| Compound | Symmetry | Functional | ΔE_f [eV per atom] |
|---|---|---|---|
| RbNa2BO3 | Pmmn | DFT-r2SCAN | -2.14 |
| NpO3 | No. 140 | DFT-HSE06 | -2.88 |